Simulation summary

1. F at the Σ7 symmetric tilt GB with (321) boundary plane and [-111] rotation axis in fcc Ir, most stable site, solute coverage of 1 atom per 0.83 nm²: r²SCAN shortest F-Ir distance from the solute 2.17 Å, QTAIM charge of the F solute -0.67 e, V_Vor(F solute) 15.6 Å³